Computed values

Calculations on Na3Tb2TmS6 [C2/m] with r²SCAN yield a mean Bader basin volume V_Bader of Na of 9.3 Å³, a mean Bader basin volume V_Bader of Tb of 15.9 Å³, a mean Bader basin volume V_Bader of Tm of 14.4 Å³ and a mean Bader basin volume V_Bader of S of 32.7 Å³.
With r²SCAN, we obtain for RbLiMoO4 [Cc] a mean Bader basin volume V_Bader of Rb of 27.0 Å³, a mean Bader basin volume V_Bader of Li of 3.0 Å³, a mean Bader basin volume V_Bader of Mo of 11.6 Å³ and a mean Bader basin volume V_Bader of O of 19.7 Å³.
Calculations on CaMnF5 [P2_1/c] with r²SCAN+U yield a mean Bader basin volume V_Bader of Ca of 12.0 Å³, a mean Bader basin volume V_Bader of Mn of 7.6 Å³ and a mean Bader basin volume V_Bader of F of 15.9 Å³.
With r²SCAN, we obtain for WCoIr2 [Amm2] a mean Bader basin volume V_Bader of W of 12.5 Å³, a mean Bader basin volume V_Bader of Co of 10.5 Å³ and a mean Bader basin volume V_Bader of Ir of 15.9 Å³.
Calculations on CuWO3F2 [P2_1/m] with r²SCAN yield a mean Bader basin volume V_Bader of Cu of 9.8 Å³, a mean Bader basin volume V_Bader of W of 9.0 Å³, a mean Bader basin volume V_Bader of O of 14.8 Å³ and a mean Bader basin volume V_Bader of F of 12.8 Å³.
Calculations on Sc6BiP4 [Cmcm] with r²SCAN yield a mean Bader basin volume V_Bader of Sc of 12.4 Å³, a mean Bader basin volume V_Bader of Bi of 41.6 Å³ and a mean Bader basin volume V_Bader of P of 28.2 Å³.
Calculations on MgMn2Pt9 [P4/mmm] with r²SCAN yield a mean Bader basin volume V_Bader of Mg of 4.9 Å³, a mean Bader basin volume V_Bader of Mn of 9.5 Å³ and a mean Bader basin volume V_Bader of Pt of 17.3 Å³.
Calculations on LaFeN3 [P-1] with r²SCAN yield a mean Bader basin volume V_Bader of La of 19.1 Å³, a mean Bader basin volume V_Bader of Fe of 10.4 Å³ and a mean Bader basin volume V_Bader of N of 12.2 Å³.